Simulation summary

We ran r²SCAN+rVV10 on the band of the rock of CH3 bonded to C (the 4th highest in wavenumber of 5 such; one mode per cell) at the reacting site after the step O-SiMe3* + [AlMe2(OiPr)]2 → O-Al2Me3(OiPr)2* + SiMe4 (earlier: SiMe3(NMe2) binds at O-H and loses NMe2 as HNMe2) on α-cristobalite SiO2(101) with 4.9 single silanols per nm² (1.6 nm² cell) (remark: such values missed their lab check in r2SCAN+rVV10; the product may have lower forms) and found that its harmonic frequency is 516 cm-1 and its harmonic wavenumber with deuterium substituted for hydrogen is 446 cm-1.